Calculated properties

Ti₃MnB₄ (Pmmm, no. 47) by r²SCAN -> maximum sphere-projected spin moment 0.94 μ_B
ScPuSe₂ (R3̄m, no. 166) by r²SCAN -> product of resistivity and electron mean free path along the least favourable axis 31.8 ×10⁻¹⁶ Ω m², transport spin polarization -65 %